Calculated properties

Calculations on the As_N-Mn_Ga associate in alpha-GaN (charge 0, spin 2, about C3v symmetry, nucleus: Ga with 3 N at 1.93 to 1.94 Å and 1 As at 2.30 Å, 3.86 Å from the atom with the most spin, mean of 3 alike) with HSE (remark: the isotropic part lacks core polarization) yield a smallest-magnitude principal value of the ⁶⁹Ga hyperfine tensor of 8.63 MHz, an intermediate-magnitude principal value of the ⁶⁹Ga hyperfine tensor of 8.91 MHz and a ⁶⁹Ga A-tensor eigenvalue of largest magnitude of 11.2 MHz.
Calculations on the Au_Ga defect in beta-Ga2O3 (charge -1, spin 1/2, on the Ga site with 6 O at a mean 2.00 Å, about C1 symmetry, nucleus: Ga with 6 O at 1.94 to 2.10 Å, 3.16 Å from the atom with the most spin) with HSE (remark: the isotropic part lacks core polarization) yield a smallest-magnitude principal value of the ⁶⁹Ga hyperfine tensor of -19.7 MHz, an intermediate-magnitude principal value of the ⁶⁹Ga hyperfine tensor of -20.1 MHz and a ⁶⁹Ga A-tensor eigenvalue of largest magnitude of -20.7 MHz.
With HSE, we obtain for the B_Ga-v_Ga associate in cubic AsGa (charge -1, spin 1, about Cs symmetry, nucleus: Ga with 4 As at 2.44 to 2.50 Å, 4.32 Å from the atom with the most spin, mean of 2 alike) (remark: the isotropic part lacks core polarization) a smallest-magnitude principal value of the ⁶⁹Ga hyperfine tensor of -17.1 MHz, an intermediate-magnitude principal value of the ⁶⁹Ga hyperfine tensor of -20.1 MHz and a ⁶⁹Ga A-tensor eigenvalue of largest magnitude of -21.4 MHz.
Calculations on the Hf_Ga defect in zinc-blende GaP (F-43m) (charge 0, spin 1/2, about D2 symmetry, nucleus: Ga with 4 P at 2.35 to 2.36 Å, 3.9 Å from the atom with the most spin, mean of 4 alike, the higher in isotropic coupling's size of 2 such) with HSE (remark: the isotropic part lacks core polarization) yield a smallest-magnitude principal value of the ⁶⁹Ga hyperfine tensor of 97.4 MHz, an intermediate-magnitude principal value of the ⁶⁹Ga hyperfine tensor of 97.5 MHz and a ⁶⁹Ga A-tensor eigenvalue of largest magnitude of 103 MHz.